Computed values

brownmillerite Sr2In2O5 (No. 46) (put: donor, on: anion, density: saturated, kelvin: 300, level: hse06) was studied in py-sc-fermi, on HSE06's dopant levels and band edges, where its log10 of the dissolved n-type dopant concentration (atoms/cm³) equals 17.3.